Calculated properties

Calculations on the bond-breaking step that turns adsorbed SiCl2I2 into adsorbed SiCl2I plus iodine adatom on Ni/Si-terminated NiSi(111) with harmonic transition-state theory on RPBE//rev-vdW-DF2 (remark: the reactant is unbound in this method, so this means little) yield a log10 of the rate constant of the forward reaction in s⁻¹ at 200 °C of 10.5, a log10 of the rate constant of the forward reaction in s⁻¹ at 300 °C of 10.9 and a log10 of the rate constant of the forward reaction in s⁻¹ at 400 °C of 11.2.
Calculations on an O atom (of a hydroxyl; neighbours Zn at 1.94 Å (which has 4 O), Zn at 2.05 Å (4 O), Zn at 2.07 Å (4 O); H at 1.003 Å; 1.0 Å from the defect) at interstitial H (charge +1; as a hydroxyl; nearest metals Zn at 2.4 Å, Zn at 2.4 Å, Zn at 2.6 Å, Zn at 2.8 Å and Zn at 2.8 Å) in amorphous gallium zinc oxide with an atomic Ga:Zn ratio of 1:5 with LAK ΔSCF on r²SCAN geometries (remark: a learned potential made the glass; includes a lasting rearrangement of the glass; without the cell's charged background, about 0.2 eV higher per unit of positive charge) yield an EB(O 1s) − ⟨EB(O 1s, defect-free film)⟩ of 1.69 eV.
With r²SCAN+rVV10, we obtain for the reaction [C4H10O3Si]H* + MoO2Cl2 → [C4H10O3Si]MoO2Cl* + HCl at a full inhibitor layer of butyltrihydroxysilane (bound by Si(nBu)(OH)3 + NH2* → SiC4H11O3* + NH3; 3.4 per nm²), less one molecule per cell, on amorphous Si3N4 surface with 4.3 NH2 nm⁻² and 4.3 NH nm⁻² (cell footprint 1.16 nm²) (remark: one patch of a glass that a learned potential made; the reference layer relaxed to a lower form; the slab has a lower form) a net Bader charge of the reacting O atom at the TS of -1.38 e, a net Bader charge of the reacting H atom at the TS of 0.51 e, a net Bader charge of the reacting Mo atom at the TS of 2.57 e and a net Bader charge of the reacting Cl atom at the TS of -0.55 e.
With hybrid DFT (HSE06), we obtain for Zr at the Al position (ZrAl) in α-alumina [#167] a nearest-neighbour Zr–O distance, charge state -2 of 2.07 angstrom and an off-centre displacement of the Zr atom at charge -2 of 0.23 angstrom.
Calculations on the gas-phase reaction H2O + cyclo[OSiH2OSiH2OSiH2] → HOSiH2OSiH2OSiH2OH (second reactant: a molecular model of a siloxane ring of three Si; surface modeled: silica) with ωB97M-V//ωB97X-D3(BJ) (remark: not checked against measurements) yield an enthalpy of activation at 298 K (singlet pathway, from separated reactants) of 101.9 kJ/mol.
Calculations on gaseous ZrCl(NH2) (name: amidochlorozirconium) with ωB97M-V//ωB97X-D3(BJ) (remark: a ground state's spin is unsure) yield a zirconium 5s content of the orbital vacated by vertical electron removal of 57 %, a zirconium 4d content of the orbital vacated by vertical electron removal of 35 %, a proportion of the orbital vacated on vertical ionisation lying outside the occupied shells of the free atoms of 6 % and an RMS radius of the vertically ionized orbital of 1.8 angstrom.
Calculations on the bond-breaking step that turns adsorbed AlClI3 into adsorbed AlI3 plus chlorine adatom on Al/Ir-terminated IrAl(110) with harmonic transition-state theory on optB88-vdW//rev-vdW-DF2 (remark: the same calculation in rev-vdW-DF2 missed its lab check on barriers; a bond is so stretched that an adsorbate may be little more than its pieces; the path may rise further; the barrier may be far too high, as the path may not begin at the reactant's lowest pose; only an estimate, as no saddle converged) yield a log10 of the rate constant of the forward reaction in s⁻¹ at 200 °C of -2.2, a log10 of the rate constant of the forward reaction in s⁻¹ at 300 °C of 0.3 and a log10 of the rate constant of the forward reaction in s⁻¹ at 400 °C of 2.0.
Calculations on the gas-phase electron-impact dissociative ionization HfCl2(OH)2 + e⁻ → Cl⁺ + HfCl(OH)2 + 2e⁻ with PBE0-D3(BJ)//ωB97X-D3(BJ) (remark: not checked against measurements) yield a thermochemical onset at 0 K of 18.23 eV.
With hybrid DFT (HSE06), we obtain for a F interstitial defect (F_{i}) in sinoite (disilicon dinitride oxide) (lowest-energy structure on the migration pathway) (remark: not checked against measurements) a P_min (q = -1, EF at VBM), lowest principal value of the elastic dipole tensor Pij (P > 0 for expansion) of 2.2 eV, an intermediate principal component of the defect elastic dipole in charge state -1, Fermi energy at the valence-band maximum, positive for a defect that expands the host of 4.3 eV and a highest principal component of the elastic dipole tensor, P_max (charge state -1, Fermi level at the valence band maximum, positive for expansion of the host) of 11.8 eV.
With DFT (r2SCAN), we obtain for fcc Cu Σ5 (001) twist grain boundary containing Ti (solute coverage of one atom per 0.64 nm²) (remark: not checked against measurements) a segregation energy to the free surface, referenced to a substitutional solute in bulk Cu, most favourable site on either fracture surface (negative favours segregation) of -0.11 eV.
With BEEF-vdW + harmonic transition-state theory on rescaled rev-vdW-DF2 geometries and vibrations, we obtain for oxygen in-diffusion at Rh(100) (θ_O = 10.4 nm⁻² (6 atoms/cell), least-bound atom, IS: lowest subsurface minimum at depth ≤ 2.15 Å, FS: lowest minimum at depth 2.15–4.3 Å, rest of the adlayer still adsorbed) (remark: not checked against measurements; the layer reconstructs the surface, and other reconstructions may be lower) a log10 of the rate coefficient in 1/s at 200 °C of -11.0, a log10 of the rate coefficient in 1/s at 300 °C of -6.8 and a log10 of the rate coefficient in 1/s at 400 °C of -3.8.
With PBEsol on HSE06 geometries, we obtain for the Sb-Si pair (Sb_{Si}–Si_{i}) in silicon-I (charge 0, spin 1/2, about Cs symmetry, nucleus: Si with 4 Si at 2.35 to 2.41 Å, 3.21 Å from the atom with the most spin, mean of 2 alike) (remark: the isotropic part lacks core polarization) an isotropic hyperfine constant a(²⁹Si) of -75.8 MHz and a b(²⁹Si) (A∥ = a + 2b) of -1.74 MHz.
Calculations on a Si dangling bond (backed by three N) near the interface of Si3N4 on the polar faces of Al0.25Ga0.75N (5.1 Å into the amorphous Si3N4 from interface 2, the N face, (000-1), of Al0.25Ga0.75N against Si3N4, total charge 0, reaction: Si• + H2 → Si-H + H) with RPBE + transition-state theory with a kT/h prefactor (remark: one path at one site in one model; not checked against measurements) yield a log10 kf (kf in s⁻¹, ZPE-corrected) at 125 °C of 7.9 and a log10 kf (kf in s⁻¹, ZPE-corrected) at 400 °C of 10.2.
Calculations on Ti-doped β-Ga2O3 (C2/m, 4.17% of Ga sites substituted, 1.6×10²¹ cm⁻³) (ordered array of neutral impurities, 6 nearest-neighbor O, pure host's r2SCAN lattice, local symmetry Cs, spin-orbit coupling neglected) with LAK on r²SCAN geometries (remark: not checked against measurements; dopant states pin the Fermi level, so the carrier count is an estimate) yield a lowest majority-spin CBM sublevel shift (doped minus undoped) of 0.103 eV, a spectral weight of the lowest sublevel of the split conduction band edge (majority spin) of 81 %, a ΔE on doping (2nd-lowest sublevel of the split CB edge, majority spin) of 0.224 eV and a spectral weight of the second-lowest level into which the conduction band edge splits (majority spin) of 16 %.
Calculations on an O atom (bonded to 1 In, 1 Ga and 2 Zn at 1.87 to 2.16 Å) in amorphous indium gallium zinc oxide with an atomic ratio of In:Ga:Zn = 2:1:2 (pristine, quenched model 2) with DFT (r2SCAN) (remark: such values missed their lab check; a learned potential made the glass; the sign means little, as η is near 1) yield a C_Q(¹⁷O) of 2.53 MHz and an asymmetry parameter η of the electric field gradient tensor of 0.96.
With harmonic transition-state theory on RPBE//rev-vdW-DF2, we obtain for MoO(NH3)Cl4* → MoO(HCl)(NH2)Cl3* on the Mo/N-terminated β-Mo2N(001) surface (remark: a lower minimum than the products' lies just after the saddle) a log10(k_−1/s⁻¹), reverse step, T = 300 °C of 5.7.
With ωB97M-V/SMD//B3LYP-D4, we obtain for the transition state in the aqueous oxidation of the Si-Si bond of Si(SiH3)F2-SiH3 (a cluster model of silicon) by Br2 (3 further explicit waters, etchant at 1 mol/L, one-step oxidation; at this point: Si-O forms, Si-Br forms, Si-Si breaks, Br-Br breaks and H transfer) a WBI(Si–Si_leaving) of 0.87, an intrinsic atomic orbital partial charge on the central silicon atom of 1.21 e, a charge of the departing Si atom in the intrinsic atomic orbital basis of 0.26 e and a Wiberg bond index of the forming Si–O bond of 0.34.
Calculations on the reaction chain-C6* → CCCCC* + C* on Al/Ni-terminated NiAl(110) (chain-C6: a chain of bare carbon atoms) with rev-vdW-DF2 (remark: not checked against measurements) yield a reaction energy at infinite separation of the adsorbed species of 0.03 eV.
Calculations on one fluorine atom introduced into the amorphous Ti37Al27C36 structure (averaged over the simulated samples) with r²SCAN on a learned potential's geometries (remark: a learned potential made the glass) yield a mean hop length along the easiest endless path of 1.6 Å.
With scalar-relativistic Hartree-Fock, we obtain for an isolated neutral He–Ga atom pair (lowest-energy state found, zero impact parameter, as a function of c.m. collision energy) (remark: not checked against measurements) a classical turning point at 1000 eV of 0.2271 angstrom and a classical turning point at 3000 eV of 0.128 angstrom.
With ωB97M-V//PBE0-D3(BJ), we obtain for gaseous ReBr4 (remark: a ground state's spin is unsure) a spin multiplicity of the lowest-energy spin state of 4.
With r²SCAN with half a core hole, we obtain for an O atom (of a hydroxyl; neighbours Ga at 1.92 Å (which has 4 O), Zn at 2.16 Å (5 O); H at 0.975 Å; 0.97 Å from the defect) at interstitial H (charge +1; as a hydroxyl; nearest metals Ga at 2.3 Å, Zn at 2.4 Å, Zn at 2.6 Å, In at 2.8 Å and In at 2.8 Å) in a-InGaZnO4 (spectral broadening 1 eV, measured ZnO peak used as the energy calibration standard) (remark: not checked against measurements; a learned potential made the glass; includes a lasting rearrangement of the glass) an O K-edge XANES peak cross-section (only peak) of 1.23 Mb.
Calculations on surface-bound CHCHCHCHCHC on silicon-terminated tetragonal MoSi2(112) with rev-vdW-DF2 yield a nearest-neighbour C_ads–Si_surf distance of 1.85 angstrom, a nearest-neighbour C_ads–Mo_surf distance of 2.30 angstrom and a maximum C–C bond distance in the adsorbate of 1.45 angstrom.
Calculations on aqueous [Ir(NH3)6]⁴⁺ (octahedral, doublet) with B3LYP-D4/C-PCM with no outer waters yield a highest harmonic vibrational frequency of 3510 cm^-1.
With rev-vdW-DF2, we obtain for CH2CC adsorbed on θ-CuAl2(001) with Al termination (remark: the surface itself rearranges) a nearest-neighbour C_ads–Al_surf distance of 1.99 angstrom, a maximum C–C bond distance in the adsorbate of 1.46 angstrom and a C–H bond distance in the adsorbate of 1.10 angstrom.
Calculations on a layer of atomic O on the Si-terminated Mo3Si(110) surface (O coverage of 4.4 atoms/nm²) with r²SCAN+rVV10 on rescaled rev-vdW-DF2 geometries (remark: the same calculation in rev-vdW-DF2 missed its lab check on pure metals) yield a mean adsorption energy per O atom (O taken from gaseous H2O minus H2, negative if exothermic) of -0.83 eV.
Calculations on the reaction Rh(NO)(g) + e⁻ → Rh(g) + NO⁺(g) + 2e⁻ with ωB97M-V//ωB97X-D3(BJ) (remark: not checked against measurements; unsure, as CCSD(T) disagrees; a ground state's spin is unsure; an atom's spin-orbit lowering may be too small) yield a thermochemical onset at 0 K of 11.60 eV.
Calculations on acac* + CH3OH* → Hacac* + CH3O* on Ir(111) (Hacac: acetylacetone (enol), acac: acetylacetonate) with harmonic transition-state theory on r²SCAN+rVV10//rev-vdW-DF2 (remark: the same calculation in rev-vdW-DF2 missed its lab check on barriers) yield a log10(kf/s⁻¹) at 200 °C, per site at unit coverages of 10.4, a log10(kf/s⁻¹) at 300 °C, per site at unit coverages of 10.8 and a log10(kf/s⁻¹) at 400 °C, per site at unit coverages of 11.2.
Calculations on Cu substituting for one Si atom at a depth of 3.8 Å in Co/Si-terminated CoSi2(110) with rev-vdW-DF2 yield a perpendicular height of copper measured from the outermost atoms of the clean surface of -3.78 angstrom, a Cu offset from the lattice site of 0.02 angstrom, a d_min(Cu–Co) of 2.37 angstrom, a d_min(Cu–Si) of 2.62 angstrom, an atoms-in-molecules (AIM) charge of copper of 0.06 e and a largest host-lattice atomic displacement u_max of 0.10 angstrom.
Calculations on the P-vacancy pair (PSi–VSi) in alpha-quartz silica [#154] (charge 0, spin 1/2, about C1 symmetry, nucleus: O with 1 O at 1.33 Å and 1 Si at 1.69 Å, part of the defect, 1.33 Å from the atom with the most spin) with r²SCAN on HSE06 geometries (remark: in a test radical the isotropic part was over 25% off the all-electron value) yield a Fermi contact hyperfine coupling a_iso of ¹⁷O of -39.5 MHz and a uniaxial hyperfine constant b of the oxygen-17 nucleus (A∥ = a + 2b) of -50.2 MHz.
With ωB97M-V/SMD//B3LYP-D4, we obtain for the aqueous cleavage of the Ge-Ge bond of Ge(GeH3)(OH)2-GeH3 (a cluster model of germanium) by F⁻ with NH4⁺ (associative reaction path, 1 M etchant as a preformed complex, 3 added explicit waters) (remark: this method missed its lab check) a ΔEel(separated reactants → reactant complex) of -51.8 kJ/mol, an Eel(TS1, Ge-F formation) − Eel(separated reactants) of -18.4 kJ/mol, a ΔE_elec of the first intermediate (adduct) vs. separated reactants of -30.6 kJ/mol, an E_elec of the Ge–Ge cleavage transition state TS2 relative to the sum of the isolated reactant energies of 42.5 kJ/mol, an electronic energy change from the isolated reactants to the second intermediate (bond cleaved, center bearing a new group) of 36.6 kJ/mol and a relative electronic energy of TS3 (H transfer, separated reactants set to zero) of 67.0 kJ/mol.
With scalar-relativistic MP2, we obtain for an isolated neutral He–Li atom pair (ΔE = E_pair − ΣE_atom, lowest electronic state identified) (remark: not checked against measurements) an interaction energy ΔE_int at 2 Å of 0.259 eV, an interaction energy ΔE_int at 2.2 Å of 0.210 eV, an interaction energy ΔE_int at 2.4 Å of 0.166 eV, an interaction energy ΔE_int at 2.6 Å of 0.127 eV, an interaction energy ΔE_int at 2.8 Å of 0.095 eV and an interaction energy ΔE_int at 3 Å of 0.069 eV.